Calculated properties

compound, symmetry, method, V/N [A^3/atom]
LaC4, C2/m, r²SCAN, 12.7